According to ωB97M-V/C-PCM//B3LYP-D4, the NH2O⁻-induced splitting of the Si–N bond of the water-solvated silicon nitride cluster Si(OH)3-NHSiH3 (3 further explicit waters, etchant at 1 mol/L, associative path) (remark: this method missed its lab check) has a Gibbs energy change ΔG for forming the prereaction complex from the separated reactants at 25 °C of -28.4 kJ/mol, a G(TS1) − G(separated reactants) for Si–O formation at 25 °C of 14.2 kJ/mol, a free energy of intermediate 1 (adduct) at 25 °C with respect to the separated reactants of -11.2 kJ/mol, a G_rel of the 2nd TS (H transfer, 25 °C, reference: reactants at infinite separation) of 31.9 kJ/mol, a Gibbs free energy of the second intermediate (adduct) relative to the separated reactants at 25 °C of 25.3 kJ/mol and a ΔG of the product complex vs. separated reactants (25 °C) of -38.8 kJ/mol. According to r²SCAN-D4/SMD//B3LYP-D4, the aqueous cleavage of the Si-Si bond of Si(AsH2)(SiH3)(OH)-SiH3 (a cluster model of silicon with arsenic) by HF (3 further explicit waters, etchant at 1 mol/L, associative path) (remark: this method missed its lab check) has a Gibbs energy change ΔG for forming the prereaction complex from the separated reactants at 25 °C of 14.2 kJ/mol, a free energy of TS1 with respect to the isolated reactants at 25 °C (Si–F formation with 2 H transfers) of 50.8 kJ/mol, a ΔGIM relative to the sum of the isolated reactants (adduct intermediate, T = 25 °C) of 41.7 kJ/mol, a G(TS2) − G(separated reactants) for Si–Si breaking with 2 H transfers at 25 °C of 97.0 kJ/mol and a ΔG of the product complex vs. separated reactants (25 °C) of -78.6 kJ/mol. According to PBE0-D3(BJ)/SMD//B3LYP-D4, H3PO4-induced splitting of GaCl2(H2O)-AsH2 (GaAs model cluster) at its Ga–As bond under aqueous conditions (3 further explicit waters, etchant at 1 mol/L, a path on which the metal first binds the new group) (remark: this method missed its lab check; includes the metal's uptake of water; the metal may hold too few waters) has a Gibbs energy change ΔG for forming the prereaction complex from the separated reactants at 25 °C of 0.8 kJ/mol, a G(TS1) − G(separated reactants) for Ga–O formation at 25 °C of 39.2 kJ/mol, a relative Gibbs energy of intermediate 1 (bond intact, new group other than H2O on the metal center, 25 °C, separated reactants = 0) of -27.1 kJ/mol, a ΔG(TS2, 2 H transfers) vs. separated reactants at 25 °C of 25.8 kJ/mol, a Gibbs free energy of the second intermediate (bond intact, new non-water ligand on the metal) relative to the separated reactants at 25 °C of -2.1 kJ/mol and a free energy of the third transition state (Ga-As bond breaking) with respect to the isolated reactants at 25 °C of 11.6 kJ/mol. According to PBE0-D3(BJ)/SMD//B3LYP-D4, the aqueous cleavage of the Ga-O bond of Ga(OH)2(H2O)-OSn(OH)3 (a cluster model of an oxide of In, Ga, Zn or Sn, such as IGZO or ITO) by HF2⁻ (3 further explicit waters, etchant at 1 mol/L, a path on which the metal first binds the new group) (remark: this method missed its lab check; includes the metal's uptake of water; the metal may hold too few waters; forms with a further bridge, which can be much lower, were left out) has a Gibbs energy change ΔG for forming the prereaction complex from the separated reactants at 25 °C of -56.4 kJ/mol, a Gibbs free energy difference ΔG at 25 °C of transition state 1 (Ga-F formation accompanied by H transfer) with respect to the sum of the isolated reactants of -44.2 kJ/mol, a ΔG(separated reactants → intermediate) at 25 °C, with the bond still intact and a new ligand other than water on the metal of -65.0 kJ/mol, a free energy of the second transition state (Ga–O bond breaking) relative to the isolated reactants at 25 °C of -48.3 kJ/mol and a ΔG of the product complex vs. separated reactants (25 °C) of -71.6 kJ/mol. According to PBE0-D3(BJ)/SMD//B3LYP-D4, Ge(OH)3-OSiH3 + F⁻(aq) (Ge–O cleavage, SiGe oxide cluster model) (3 further explicit waters, etchant at 1 mol/L, associative path) (remark: this method missed its lab check) has a Gibbs energy change ΔG for forming the prereaction complex from the separated reactants at 25 °C of 6.6 kJ/mol, a G(TS1) − G(separated reactants) for Ge–F formation at 25 °C of 23.3 kJ/mol, a ΔGIM relative to the sum of the isolated reactants (adduct intermediate, T = 25 °C) of 9.9 kJ/mol, a free energy of the second transition state (Ge–O bond breaking) relative to the isolated reactants at 25 °C of 52.3 kJ/mol and a ΔG of the product complex vs. separated reactants (25 °C) of 20.9 kJ/mol. According to LC-ωPBE-D3(BJ)/SMD//B3LYP-D4, Si-O bond hydrolysis (Zr silicate cluster: Si(OH)3-OZr(OH)3, acid: H3O⁺, solvent: water) (3 further explicit waters, etchant at 1 mol/L, associative path) (remark: this method missed its lab check; includes the metal's uptake of water; the metal may hold too few waters; forms with a further bridge, which can be much lower, were left out) has a Gibbs energy change ΔG for forming the prereaction complex from the separated reactants at 25 °C of -47.8 kJ/mol, a G(TS1) − G(separated reactants) for Si–O formation at 25 °C of 27.0 kJ/mol, a free energy of intermediate 1 (adduct) at 25 °C with respect to the separated reactants of 15.6 kJ/mol, a Gibbs free energy of the second intermediate (adduct) relative to the separated reactants at 25 °C of 1.4 kJ/mol, a free energy of the third transition state (Si-O bond breaking) with respect to the isolated reactants at 25 °C of 19.7 kJ/mol and a ΔG of the product complex vs. separated reactants (25 °C) of -29.9 kJ/mol. According to ωB97M-V/SMD//B3LYP-D4, the aqueous cleavage of the Si-Si bond of SiH2-SiH2 in the ring SiH2(SiH2)3 (a cluster model of amorphous silicon) by F⁻ (3 further explicit waters, etchant at 1 mol/L, associative path) (remark: this method missed its lab check) has a Gibbs energy change ΔG for forming the prereaction complex from the separated reactants at 25 °C of 22.0 kJ/mol, a G(TS1) − G(separated reactants) for Si–F formation at 25 °C of 49.8 kJ/mol, a free energy of intermediate 1 (adduct) at 25 °C with respect to the separated reactants of 36.9 kJ/mol, a Gibbs energy change from the separated reactants to transition state 2 (Si–Si bond scission) at 25 °C of 38.1 kJ/mol, a free energy of intermediate 2, with the bond cleaved and a new group on the centre, relative to the isolated reactants at 25 °C of 28.3 kJ/mol and a ΔG(INT3) vs. separated reactants (bond broken, new group on the center, 25 °C) of 30.2 kJ/mol. According to r²SCAN-D4/SMD//B3LYP-D4, the aqueous cleavage of the Si-O bond of Si(CH3)3-OSiH3 (a cluster model of a low-k organosilicate) by water (helped by F⁻) (3 further explicit waters, etchant at 1 mol/L, direct path with no adduct) (remark: this method missed its lab check) has a Gibbs energy change ΔG for forming the prereaction complex from the separated reactants at 25 °C of 29.9 kJ/mol, a Gibbs energy of the transition state relative to the separated reactants (Si-O forms, Si-O breaks and H transfer, 25 °C) of 111.7 kJ/mol and a ΔG of the product complex vs. separated reactants (25 °C) of 28.6 kJ/mol.